Relaxed structures from a DFT study of the reaction SiH2Cl* → SiHCl* + H* (decomposition of an adsorbed fragment; the group's H moves to a surface Si atom that is three or more bonds from its site, and its Si atom bonds to a surface Ge atom that is two bonds from its site) at the two atoms of one dimer (Si-SiH2Cl and Si-Cl) on otherwise clean Si(001)-2×1, with one Ge atom in the nearest like top site that isn't bonded to the site

They can include metastable forms and reference structures, such as a clean host or a free molecule. Learned potentials proposed many of the starting structures, and made any amorphous part.

A slab (Cl2GeH34Si112), relaxed in r2SCAN+rVV10 with the first 64 atoms held:
149
Lattice="15.3748 0 0 0 15.3748 0 0 0 25" pbc="T T F"
H 1.922 0.789 6
H 5.766 0.789 6
H 9.609 0.789 6
H 13.453 0.789 6
H 1.922 3.055 6
H 5.766 3.055 6
H 9.609 3.055 6
H 13.453 3.055 6
H 1.922 4.633 6
H 5.766 4.633 6
H 9.609 4.633 6
H 13.453 4.633 6
H 1.922 6.899 6
H 5.766 6.899 6
H 9.609 6.899 6
H 13.453 6.899 6
H 1.922 8.476 6
H 5.766 8.476 6
H 9.609 8.476 6
H 13.453 8.476 6
H 1.922 10.742 6
H 5.766 10.742 6
H 9.609 10.742 6
H 13.453 10.742 6
H 1.922 12.32 6
H 5.766 12.32 6
H 9.609 12.32 6
H 13.453 12.32 6
H 1.922 14.586 6
H 5.766 14.586 6
H 9.609 14.586 6
H 13.453 14.586 6
Si 1.922 1.922 6.968
Si 5.766 1.922 6.968
Si 9.609 1.922 6.968
Si 13.453 1.922 6.968
Si 1.922 5.766 6.968
Si 5.766 5.766 6.968
Si 9.609 5.766 6.968
Si 13.453 5.766 6.968
Si 1.922 9.609 6.968
Si 5.766 9.609 6.968
Si 9.609 9.609 6.968
Si 13.453 9.609 6.968
Si 1.922 13.453 6.968
Si 5.766 13.453 6.968
Si 9.609 13.453 6.968
Si 13.453 13.453 6.968
Si 0 1.922 8.327
Si 3.844 1.922 8.327
Si 7.687 1.922 8.327
Si 11.531 1.922 8.327
Si 0 5.766 8.327
Si 3.844 5.766 8.327
Si 7.687 5.766 8.327
Si 11.531 5.766 8.327
Si 0 9.609 8.327
Si 3.844 9.609 8.327
Si 7.687 9.609 8.327
Si 11.531 9.609 8.327
Si 0 13.453 8.327
Si 3.844 13.453 8.327
Si 7.687 13.453 8.327
Si 11.531 13.453 8.327
Si 3.908 -0.001 9.679
Si 7.677 0.003 9.691
Si 11.594 0.002 9.686
Si 15.357 0 9.687
Si 3.863 3.844 9.684
Si 7.629 3.844 9.685
Si 11.552 3.841 9.683
Si 15.318 3.842 9.678
Si 3.904 7.688 9.681
Si 7.658 7.687 9.679
Si 11.587 7.687 9.681
Si 15.359 7.688 9.685
Si 3.862 11.531 9.686
Si 7.63 11.53 9.689
Si 11.544 11.532 9.689
Si 15.313 11.533 9.68
Si 1.954 0 10.939
Si 1.894 3.844 10.94
Si 9.589 3.844 10.945
Si 1.951 7.687 10.943
Si 9.625 7.685 10.929
Si 1.891 11.531 10.94
Si 9.646 0.013 10.958
Si 9.583 11.527 10.962
Si 5.793 -0.001 11.137
Si 13.48 -0.001 11.147
Si 5.739 3.845 11.141
Si 13.433 3.835 11.132
Si 5.784 7.688 11.141
Si 13.476 7.689 11.133
Si 5.738 11.527 11.143
Si 13.427 11.54 11.137
Si 9.57 5.769 12.249
Si 1.923 1.921 12.264
Si 9.603 1.938 12.296
Si 1.922 5.764 12.269
Si 1.917 9.611 12.269
Si 9.565 9.591 12.268
Si 1.921 13.453 12.266
Si 9.61 13.46 12.28
Si 5.762 1.919 12.542
Si 5.767 5.766 12.547
Si 13.472 5.759 12.527
Si 13.465 9.614 12.534
Si 5.76 13.453 12.546
Si 13.456 1.922 12.555
Si 5.763 9.609 12.554
Si 13.45 13.454 12.562
Si 11.426 5.781 13.736
Si 3.738 1.815 13.799
Si 11.436 1.817 13.829
Si 0.112 2.026 13.803
Si 7.772 2.023 13.815
Si 0.109 5.653 13.805
Si 7.801 5.705 13.778
Si 3.741 5.875 13.802
Si 3.733 9.504 13.801
Si 11.42 9.576 13.752
Si 0.105 9.72 13.807
Si 7.791 9.659 13.808
Si 0.11 13.347 13.806
Si 7.783 13.353 13.803
Si 3.735 13.562 13.801
Si 11.422 13.574 13.823
Si 1.005 -0.001 14.538
Si 8.658 0.003 14.539
Si 2.859 3.846 14.537
Si 0.984 7.687 14.537
Si 2.853 11.532 14.539
Si 10.489 11.566 14.541
Si 10.498 3.807 14.563
Si 8.325 7.672 14.97
Si 10.726 7.673 14.967
Si 8.282 11.517 15.221
Si 3.228 0.002 15.265
Si 10.883 0.006 15.273
Si 0.634 3.839 15.261
Si 3.207 7.689 15.257
Si 0.629 11.533 15.265
Ge 8.218 3.867 15.378
Cl 11.51 7.663 16.894
H 6.142 6.837 17.077
Si 7.512 7.404 17.15
H 8.386 6.501 17.934
Cl 7.392 9.2 18.152

A slab (Cl2GeH34Si112), relaxed in r2SCAN+rVV10 with the first 64 atoms held:
149
Lattice="15.3748 0 0 0 15.3748 0 0 0 25" pbc="T T F"
H 1.922 0.789 6
H 5.766 0.789 6
H 9.609 0.789 6
H 13.453 0.789 6
H 1.922 3.055 6
H 5.766 3.055 6
H 9.609 3.055 6
H 13.453 3.055 6
H 1.922 4.633 6
H 5.766 4.633 6
H 9.609 4.633 6
H 13.453 4.633 6
H 1.922 6.899 6
H 5.766 6.899 6
H 9.609 6.899 6
H 13.453 6.899 6
H 1.922 8.476 6
H 5.766 8.476 6
H 9.609 8.476 6
H 13.453 8.476 6
H 1.922 10.742 6
H 5.766 10.742 6
H 9.609 10.742 6
H 13.453 10.742 6
H 1.922 12.32 6
H 5.766 12.32 6
H 9.609 12.32 6
H 13.453 12.32 6
H 1.922 14.586 6
H 5.766 14.586 6
H 9.609 14.586 6
H 13.453 14.586 6
Si 1.922 1.922 6.968
Si 5.766 1.922 6.968
Si 9.609 1.922 6.968
Si 13.453 1.922 6.968
Si 1.922 5.766 6.968
Si 5.766 5.766 6.968
Si 9.609 5.766 6.968
Si 13.453 5.766 6.968
Si 1.922 9.609 6.968
Si 5.766 9.609 6.968
Si 9.609 9.609 6.968
Si 13.453 9.609 6.968
Si 1.922 13.453 6.968
Si 5.766 13.453 6.968
Si 9.609 13.453 6.968
Si 13.453 13.453 6.968
Si 0 1.922 8.327
Si 3.844 1.922 8.327
Si 7.687 1.922 8.327
Si 11.531 1.922 8.327
Si 0 5.766 8.327
Si 3.844 5.766 8.327
Si 7.687 5.766 8.327
Si 11.531 5.766 8.327
Si 0 9.609 8.327
Si 3.844 9.609 8.327
Si 7.687 9.609 8.327
Si 11.531 9.609 8.327
Si 0 13.453 8.327
Si 3.844 13.453 8.327
Si 7.687 13.453 8.327
Si 11.531 13.453 8.327
Si 3.908 -0.001 9.681
Si 7.676 0.003 9.693
Si 11.593 0.002 9.687
Si 15.359 0 9.687
Si 3.866 3.844 9.686
Si 7.626 3.844 9.687
Si 11.544 3.843 9.685
Si 15.318 3.84 9.675
Si 3.904 7.688 9.683
Si 7.657 7.687 9.681
Si 11.585 7.686 9.681
Si 15.362 7.688 9.684
Si 3.865 11.531 9.686
Si 7.628 11.53 9.688
Si 11.547 11.534 9.683
Si 15.318 11.534 9.678
Si 1.894 3.841 10.935
Si 1.952 7.688 10.946
Si 9.624 7.684 10.932
Si 1.895 11.53 10.94
Si 1.955 15.373 10.941
Si 9.646 0.014 10.961
Si 9.58 3.852 10.953
Si 9.586 11.533 10.951
Si 5.739 3.847 11.15
Si 13.43 3.831 11.122
Si 5.784 7.687 11.146
Si 13.477 7.689 11.129
Si 5.739 11.526 11.148
Si 13.43 11.542 11.127
Si 5.792 15.373 11.142
Si 13.481 15.373 11.144
Si 1.92 1.921 12.265
Si 9.602 1.941 12.298
Si 1.916 5.76 12.265
Si 9.554 5.775 12.268
Si 1.922 9.612 12.274
Si 9.575 9.6 12.254
Si 1.92 13.451 12.267
Si 9.609 13.458 12.282
Si 13.457 1.921 12.548
Si 13.471 5.752 12.513
Si 13.471 9.62 12.521
Si 5.761 1.918 12.55
Si 5.768 5.768 12.561
Si 5.767 9.607 12.56
Si 5.76 13.452 12.553
Si 13.454 13.452 12.555
Si 11.432 5.77 13.724
Si 11.432 9.583 13.737
Si 3.733 1.811 13.803
Si 11.442 1.816 13.825
Si 0.108 2.027 13.803
Si 7.774 2.02 13.821
Si 0.098 5.639 13.795
Si 7.791 5.708 13.821
Si 3.73 5.865 13.8
Si 3.737 9.5 13.813
Si 0.102 9.728 13.798
Si 7.808 9.667 13.792
Si 0.108 13.341 13.806
Si 7.785 13.35 13.812
Si 3.732 13.556 13.805
Si 11.429 13.567 13.818
Si 8.672 0.001 14.535
Si 2.845 3.839 14.538
Si 0.956 7.681 14.511
Si 2.848 11.527 14.546
Si 10.493 11.564 14.54
Si 0.99 15.371 14.539
Si 10.503 3.803 14.565
Si 10.753 7.671 14.94
Si 8.354 7.695 14.971
Si 3.163 7.678 15.234
Si 8.283 11.511 15.232
Si 10.898 0.003 15.266
Si 0.618 3.837 15.27
Si 0.621 11.53 15.273
Si 3.213 15.372 15.263
Ge 8.226 3.857 15.398
Cl 11.552 7.646 16.866
Si 7.793 7.937 17.231
Cl 5.884 8.726 17.347
H 8.708 8.9 17.885
H 7.799 6.655 17.974

A slab (Cl2GeH34Si112), relaxed in r2SCAN+rVV10 with the first 64 atoms held:
149
Lattice="15.3748 0 0 0 15.3748 0 0 0 25" pbc="T T F"
H 1.922 0.789 6
H 5.766 0.789 6
H 9.609 0.789 6
H 13.453 0.789 6
H 1.922 3.055 6
H 5.766 3.055 6
H 9.609 3.055 6
H 13.453 3.055 6
H 1.922 4.633 6
H 5.766 4.633 6
H 9.609 4.633 6
H 13.453 4.633 6
H 1.922 6.899 6
H 5.766 6.899 6
H 9.609 6.899 6
H 13.453 6.899 6
H 1.922 8.476 6
H 5.766 8.476 6
H 9.609 8.476 6
H 13.453 8.476 6
H 1.922 10.742 6
H 5.766 10.742 6
H 9.609 10.742 6
H 13.453 10.742 6
H 1.922 12.32 6
H 5.766 12.32 6
H 9.609 12.32 6
H 13.453 12.32 6
H 1.922 14.586 6
H 5.766 14.586 6
H 9.609 14.586 6
H 13.453 14.586 6
Si 1.922 1.922 6.968
Si 5.766 1.922 6.968
Si 9.609 1.922 6.968
Si 13.453 1.922 6.968
Si 1.922 5.766 6.968
Si 5.766 5.766 6.968
Si 9.609 5.766 6.968
Si 13.453 5.766 6.968
Si 1.922 9.609 6.968
Si 5.766 9.609 6.968
Si 9.609 9.609 6.968
Si 13.453 9.609 6.968
Si 1.922 13.453 6.968
Si 5.766 13.453 6.968
Si 9.609 13.453 6.968
Si 13.453 13.453 6.968
Si 0 1.922 8.327
Si 3.844 1.922 8.327
Si 7.687 1.922 8.327
Si 11.531 1.922 8.327
Si 0 5.766 8.327
Si 3.844 5.766 8.327
Si 7.687 5.766 8.327
Si 11.531 5.766 8.327
Si 0 9.609 8.327
Si 3.844 9.609 8.327
Si 7.687 9.609 8.327
Si 11.531 9.609 8.327
Si 0 13.453 8.327
Si 3.844 13.453 8.327
Si 7.687 13.453 8.327
Si 11.531 13.453 8.327
Si 3.889 -0.001 9.677
Si 7.646 0 9.679
Si 11.563 -0.001 9.698
Si 15.338 0 9.693
Si 3.875 3.843 9.694
Si 7.651 3.843 9.695
Si 11.566 3.845 9.682
Si 15.327 3.844 9.675
Si 3.886 7.687 9.673
Si 7.651 7.687 9.672
Si 11.582 7.686 9.686
Si 15.343 7.688 9.692
Si 3.873 11.533 9.69
Si 7.651 11.533 9.692
Si 11.573 11.532 9.676
Si 15.33 11.532 9.674
Si 1.901 3.843 10.943
Si 1.941 7.689 10.943
Si 9.609 7.682 10.925
Si 1.901 11.53 10.944
Si 9.623 11.532 10.944
Si 1.939 15.373 10.94
Si 9.615 3.848 10.959
Si 9.589 15.37 10.955
Si 13.45 3.845 11.128
Si 5.769 7.688 11.116
Si 5.759 11.541 11.146
Si 13.454 11.532 11.125
Si 5.768 15.371 11.132
Si 5.762 3.836 11.154
Si 13.463 7.689 11.157
Si 13.453 15.373 11.157
Si 9.655 9.599 12.236
Si 1.922 1.919 12.268
Si 9.613 1.921 12.284
Si 1.918 5.767 12.27
Si 9.639 5.779 12.268
Si 1.921 9.609 12.274
Si 9.61 13.446 12.287
Si 1.922 13.453 12.27
Si 13.454 1.933 12.548
Si 5.745 5.779 12.535
Si 13.45 5.753 12.549
Si 5.747 9.605 12.524
Si 13.454 9.627 12.547
Si 5.764 1.904 12.557
Si 13.454 13.439 12.551
Si 5.769 13.462 12.561
Si 7.804 9.582 13.707
Si 3.735 1.805 13.805
Si 7.791 1.767 13.809
Si 0.106 2.03 13.801
Si 11.436 2.034 13.816
Si 0.101 5.657 13.804
Si 11.421 5.696 13.796
Si 7.784 5.832 13.755
Si 3.731 5.88 13.806
Si 3.739 9.501 13.807
Si 0.102 9.721 13.808
Si 11.419 9.694 13.779
Si 0.107 13.337 13.806
Si 11.433 13.336 13.813
Si 3.736 13.568 13.805
Si 7.793 13.551 13.828
Si 2.864 3.842 14.535
Si 0.979 7.689 14.537
Si 2.862 11.535 14.538
Si 0.981 15.371 14.537
Si 10.563 15.371 14.544
Ge 8.702 3.809 14.624
Si 8.717 11.544 14.569
Si 10.891 7.702 14.926
Si 8.478 7.721 14.975
Si 3.203 0 15.27
Si 0.641 3.843 15.253
Si 10.996 3.866 15.277
Si 3.204 7.691 15.266
Si 0.64 11.529 15.269
Si 10.946 11.508 15.262
Si 8.337 15.357 15.268
Cl 11.634 7.715 16.871
H 6.121 7.559 17.109
Si 7.543 7.982 17.101
Cl 7.578 10.01 17.539
H 8.29 7.281 18.169

A slab (Cl2GeH34Si112), relaxed in r2SCAN+rVV10 with the first 64 atoms held:
149
Lattice="15.3748 0 0 0 15.3748 0 0 0 25" pbc="T T F"
H 1.922 0.789 6
H 5.766 0.789 6
H 9.609 0.789 6
H 13.453 0.789 6
H 1.922 3.055 6
H 5.766 3.055 6
H 9.609 3.055 6
H 13.453 3.055 6
H 1.922 4.633 6
H 5.766 4.633 6
H 9.609 4.633 6
H 13.453 4.633 6
H 1.922 6.899 6
H 5.766 6.899 6
H 9.609 6.899 6
H 13.453 6.899 6
H 1.922 8.476 6
H 5.766 8.476 6
H 9.609 8.476 6
H 13.453 8.476 6
H 1.922 10.742 6
H 5.766 10.742 6
H 9.609 10.742 6
H 13.453 10.742 6
H 1.922 12.32 6
H 5.766 12.32 6
H 9.609 12.32 6
H 13.453 12.32 6
H 1.922 14.586 6
H 5.766 14.586 6
H 9.609 14.586 6
H 13.453 14.586 6
Si 1.922 1.922 6.968
Si 5.766 1.922 6.968
Si 9.609 1.922 6.968
Si 13.453 1.922 6.968
Si 1.922 5.766 6.968
Si 5.766 5.766 6.968
Si 9.609 5.766 6.968
Si 13.453 5.766 6.968
Si 1.922 9.609 6.968
Si 5.766 9.609 6.968
Si 9.609 9.609 6.968
Si 13.453 9.609 6.968
Si 1.922 13.453 6.968
Si 5.766 13.453 6.968
Si 9.609 13.453 6.968
Si 13.453 13.453 6.968
Si 0 1.922 8.327
Si 3.844 1.922 8.327
Si 7.687 1.922 8.327
Si 11.531 1.922 8.327
Si 0 5.766 8.327
Si 3.844 5.766 8.327
Si 7.687 5.766 8.327
Si 11.531 5.766 8.327
Si 0 9.609 8.327
Si 3.844 9.609 8.327
Si 7.687 9.609 8.327
Si 11.531 9.609 8.327
Si 0 13.453 8.327
Si 3.844 13.453 8.327
Si 7.687 13.453 8.327
Si 11.531 13.453 8.327
Si 3.888 -0.001 9.677
Si 7.645 0.001 9.678
Si 11.564 -0.001 9.698
Si 15.338 0 9.694
Si 3.875 3.842 9.692
Si 7.651 3.843 9.695
Si 11.566 3.845 9.682
Si 15.326 3.844 9.674
Si 3.887 7.688 9.673
Si 7.651 7.687 9.672
Si 11.583 7.686 9.685
Si 15.343 7.688 9.693
Si 3.873 11.533 9.69
Si 7.652 11.532 9.693
Si 11.573 11.532 9.676
Si 15.33 11.531 9.675
Si 1.938 -0.001 10.943
Si 1.901 3.844 10.94
Si 1.941 7.689 10.943
Si 9.61 7.681 10.922
Si 1.902 11.529 10.944
Si 9.624 11.53 10.945
Si 9.616 3.847 10.958
Si 9.59 15.372 10.953
Si 13.449 3.846 11.129
Si 5.768 7.69 11.117
Si 5.759 11.539 11.146
Si 13.453 11.53 11.127
Si 5.766 15.372 11.13
Si 5.762 3.837 11.153
Si 13.462 7.689 11.158
Si 13.453 15.373 11.159
Si 9.653 9.596 12.238
Si 1.921 1.923 12.267
Si 9.613 1.921 12.285
Si 1.919 5.766 12.267
Si 9.639 5.779 12.265
Si 1.926 9.608 12.276
Si 9.612 13.447 12.283
Si 1.921 13.451 12.27
Si 5.744 5.778 12.533
Si 5.748 9.604 12.529
Si 5.763 1.906 12.556
Si 13.455 1.934 12.55
Si 13.45 5.754 12.551
Si 13.454 9.625 12.552
Si 13.454 13.438 12.553
Si 5.766 13.463 12.556
Si 7.785 5.838 13.748
Si 7.804 9.581 13.711
Si 3.734 1.809 13.804
Si 7.79 1.772 13.808
Si 0.107 2.036 13.803
Si 11.437 2.037 13.818
Si 0.104 5.654 13.802
Si 11.418 5.695 13.797
Si 3.73 5.879 13.804
Si 3.741 9.496 13.813
Si 0.106 9.721 13.806
Si 11.416 9.685 13.785
Si 0.106 13.334 13.808
Si 11.431 13.34 13.815
Si 3.737 13.562 13.804
Si 7.791 13.561 13.818
Si 10.561 0.001 14.546
Si 2.856 3.843 14.533
Si 0.983 7.686 14.536
Si 2.865 11.529 14.543
Si 8.714 11.554 14.543
Si 0.974 15.372 14.536
Ge 8.699 3.816 14.623
Si 10.88 7.694 14.937
Si 8.463 7.72 14.986
Si 3.197 -0.001 15.257
Si 0.635 3.845 15.268
Si 10.994 3.868 15.281
Si 3.208 7.686 15.272
Si 0.641 11.526 15.272
Si 10.929 11.508 15.253
Si 8.335 15.361 15.265
Cl 11.626 7.697 16.881
Si 7.439 7.93 17.089
Cl 6.396 9.725 17.1
H 6.451 6.85 17.32
H 8.41 7.979 18.204

A slab (Cl2GeH34Si112), relaxed in r2SCAN+rVV10 with the first 64 atoms held:
149
Lattice="15.3748 0 0 0 15.3748 0 0 0 25" pbc="T T F"
H 1.922 0.789 6
H 5.766 0.789 6
H 9.609 0.789 6
H 13.453 0.789 6
H 1.922 3.055 6
H 5.766 3.055 6
H 9.609 3.055 6
H 13.453 3.055 6
H 1.922 4.633 6
H 5.766 4.633 6
H 9.609 4.633 6
H 13.453 4.633 6
H 1.922 6.899 6
H 5.766 6.899 6
H 9.609 6.899 6
H 13.453 6.899 6
H 1.922 8.476 6
H 5.766 8.476 6
H 9.609 8.476 6
H 13.453 8.476 6
H 1.922 10.742 6
H 5.766 10.742 6
H 9.609 10.742 6
H 13.453 10.742 6
H 1.922 12.32 6
H 5.766 12.32 6
H 9.609 12.32 6
H 13.453 12.32 6
H 1.922 14.586 6
H 5.766 14.586 6
H 9.609 14.586 6
H 13.453 14.586 6
Si 1.922 1.922 6.968
Si 5.766 1.922 6.968
Si 9.609 1.922 6.968
Si 13.453 1.922 6.968
Si 1.922 5.766 6.968
Si 5.766 5.766 6.968
Si 9.609 5.766 6.968
Si 13.453 5.766 6.968
Si 1.922 9.609 6.968
Si 5.766 9.609 6.968
Si 9.609 9.609 6.968
Si 13.453 9.609 6.968
Si 1.922 13.453 6.968
Si 5.766 13.453 6.968
Si 9.609 13.453 6.968
Si 13.453 13.453 6.968
Si 0 1.922 8.327
Si 3.844 1.922 8.327
Si 7.687 1.922 8.327
Si 11.531 1.922 8.327
Si 0 5.766 8.327
Si 3.844 5.766 8.327
Si 7.687 5.766 8.327
Si 11.531 5.766 8.327
Si 0 9.609 8.327
Si 3.844 9.609 8.327
Si 7.687 9.609 8.327
Si 11.531 9.609 8.327
Si 0 13.453 8.327
Si 3.844 13.453 8.327
Si 7.687 13.453 8.327
Si 11.531 13.453 8.327
Si 3.889 0 9.677
Si 7.646 0.002 9.679
Si 11.562 0.002 9.7
Si 15.337 0 9.693
Si 3.875 3.841 9.69
Si 7.653 3.842 9.694
Si 11.572 3.842 9.677
Si 15.33 3.844 9.675
Si 3.887 7.689 9.671
Si 7.653 7.687 9.673
Si 11.583 7.69 9.685
Si 15.342 7.688 9.693
Si 3.873 11.533 9.691
Si 7.651 11.531 9.695
Si 11.567 11.529 9.681
Si 15.326 11.531 9.675
Si 1.938 0 10.94
Si 1.903 3.844 10.943
Si 9.623 3.84 10.949
Si 1.942 7.686 10.94
Si 9.612 7.69 10.925
Si 1.9 11.532 10.941
Si 9.588 0.008 10.959
Si 9.617 11.525 10.957
Si 5.768 0 11.132
Si 5.76 3.831 11.147
Si 13.453 3.844 11.127
Si 5.768 7.689 11.113
Si 5.759 11.539 11.149
Si 13.448 11.53 11.129
Si 13.452 0.001 11.159
Si 13.462 7.689 11.158
Si 9.664 5.774 12.239
Si 1.921 1.92 12.268
Si 9.61 1.93 12.301
Si 1.93 5.766 12.27
Si 1.92 9.608 12.266
Si 9.638 9.593 12.268
Si 1.92 13.454 12.268
Si 9.608 13.453 12.279
Si 5.743 5.772 12.519
Si 13.454 5.752 12.548
Si 5.744 9.601 12.531
Si 5.766 1.907 12.561
Si 13.451 1.936 12.552
Si 13.447 9.624 12.554
Si 13.452 13.441 12.551
Si 5.765 13.465 12.556
Si 7.803 5.82 13.682
Si 3.734 1.806 13.804
Si 7.788 1.787 13.828
Si 0.106 2.034 13.802
Si 11.438 2.056 13.83
Si 0.108 5.651 13.796
Si 11.426 5.68 13.793
Si 3.742 5.876 13.811
Si 3.732 9.498 13.803
Si 7.78 9.574 13.758
Si 0.104 9.72 13.799
Si 11.414 9.677 13.802
Si 0.106 13.34 13.804
Si 11.426 13.354 13.808
Si 3.735 13.569 13.804
Si 7.791 13.568 13.815
Si 0.98 0 14.537
Si 10.559 0.019 14.544
Si 2.864 3.841 14.538
Si 0.976 7.685 14.534
Si 2.86 11.534 14.534
Si 8.712 11.562 14.543
Ge 8.694 3.837 14.662
Si 10.874 7.674 14.936
Si 8.465 7.672 14.96
Si 10.921 11.519 15.242
Si 3.203 0 15.27
Si 0.64 3.846 15.26
Si 11.014 3.877 15.314
Si 3.201 7.689 15.264
Si 0.639 11.527 15.261
Si 8.335 15.364 15.27
Cl 11.549 7.666 16.906
Si 7.518 7.349 17.073
H 6.096 7.771 17.093
Cl 7.532 5.299 17.441
H 8.262 7.996 18.176

A slab (Cl2GeH34Si112), relaxed in r2SCAN+rVV10 with the first 64 atoms held:
149
Lattice="15.3748 0 0 0 15.3748 0 0 0 25" pbc="T T F"
H 1.922 0.789 6
H 5.766 0.789 6
H 9.609 0.789 6
H 13.453 0.789 6
H 1.922 3.055 6
H 5.766 3.055 6
H 9.609 3.055 6
H 13.453 3.055 6
H 1.922 4.633 6
H 5.766 4.633 6
H 9.609 4.633 6
H 13.453 4.633 6
H 1.922 6.899 6
H 5.766 6.899 6
H 9.609 6.899 6
H 13.453 6.899 6
H 1.922 8.476 6
H 5.766 8.476 6
H 9.609 8.476 6
H 13.453 8.476 6
H 1.922 10.742 6
H 5.766 10.742 6
H 9.609 10.742 6
H 13.453 10.742 6
H 1.922 12.32 6
H 5.766 12.32 6
H 9.609 12.32 6
H 13.453 12.32 6
H 1.922 14.586 6
H 5.766 14.586 6
H 9.609 14.586 6
H 13.453 14.586 6
Si 1.922 1.922 6.968
Si 5.766 1.922 6.968
Si 9.609 1.922 6.968
Si 13.453 1.922 6.968
Si 1.922 5.766 6.968
Si 5.766 5.766 6.968
Si 9.609 5.766 6.968
Si 13.453 5.766 6.968
Si 1.922 9.609 6.968
Si 5.766 9.609 6.968
Si 9.609 9.609 6.968
Si 13.453 9.609 6.968
Si 1.922 13.453 6.968
Si 5.766 13.453 6.968
Si 9.609 13.453 6.968
Si 13.453 13.453 6.968
Si 0 1.922 8.327
Si 3.844 1.922 8.327
Si 7.687 1.922 8.327
Si 11.531 1.922 8.327
Si 0 5.766 8.327
Si 3.844 5.766 8.327
Si 7.687 5.766 8.327
Si 11.531 5.766 8.327
Si 0 9.609 8.327
Si 3.844 9.609 8.327
Si 7.687 9.609 8.327
Si 11.531 9.609 8.327
Si 0 13.453 8.327
Si 3.844 13.453 8.327
Si 7.687 13.453 8.327
Si 11.531 13.453 8.327
Si 3.879 -0.001 9.691
Si 7.657 0.002 9.7
Si 11.573 0.001 9.679
Si 15.33 0 9.676
Si 3.89 3.843 9.675
Si 7.649 3.844 9.679
Si 11.57 3.842 9.693
Si 15.346 3.841 9.689
Si 3.875 7.688 9.69
Si 7.638 7.686 9.687
Si 11.567 7.686 9.673
Si 15.331 7.688 9.672
Si 3.889 11.531 9.674
Si 7.65 11.53 9.679
Si 11.569 11.532 9.694
Si 15.344 11.533 9.691
Si 1.905 0 10.94
Si 1.941 3.844 10.942
Si 9.601 3.846 10.95
Si 1.902 7.688 10.94
Si 9.611 7.681 10.932
Si 1.941 11.532 10.942
Si 9.631 0.011 10.96
Si 9.601 11.53 10.953
Si 13.451 -0.001 11.13
Si 5.766 3.845 11.127
Si 13.461 3.836 11.147
Si 13.449 7.688 11.117
Si 5.766 11.529 11.126
Si 5.763 -0.002 11.155
Si 5.755 7.687 11.154
Si 13.458 11.538 11.151
Si 1.921 1.921 12.267
Si 9.603 1.937 12.297
Si 1.92 5.766 12.266
Si 9.565 5.769 12.263
Si 1.921 9.61 12.267
Si 9.573 9.596 12.257
Si 1.921 13.454 12.268
Si 9.607 13.456 12.283
Si 5.76 1.931 12.546
Si 5.764 5.753 12.547
Si 13.475 5.774 12.528
Si 5.762 9.623 12.548
Si 13.473 9.599 12.534
Si 5.759 13.439 12.548
Si 13.457 1.909 12.553
Si 13.452 13.465 12.558
Si 11.43 5.785 13.742
Si 11.427 9.572 13.747
Si 0.109 1.807 13.805
Si 11.439 1.812 13.825
Si 3.736 2.035 13.802
Si 7.773 2.027 13.816
Si 3.736 5.659 13.793
Si 7.79 5.696 13.792
Si 0.112 5.88 13.807
Si 0.113 9.492 13.809
Si 3.735 9.718 13.797
Si 7.796 9.675 13.785
Si 3.735 13.337 13.805
Si 7.782 13.344 13.808
Si 0.108 13.564 13.804
Si 11.425 13.575 13.821
Si 2.862 -0.001 14.535
Si 8.656 0.002 14.532
Si 0.982 3.843 14.535
Si 2.868 7.688 14.543
Si 0.984 11.529 14.535
Si 10.5 11.564 14.539
Si 10.509 3.806 14.566
Si 8.317 7.685 14.942
Si 10.715 7.677 14.964
Si 8.289 11.51 15.229
Si 10.879 0.005 15.271
Si 3.205 3.852 15.254
Si 0.636 7.685 15.28
Si 3.206 11.524 15.262
Si 0.64 15.372 15.266
Ge 8.229 3.862 15.39
Cl 11.454 7.675 16.912
Cl 5.417 7.577 16.963
Si 7.492 7.677 17.125
H 7.919 6.492 17.903
H 7.81 8.916 17.871
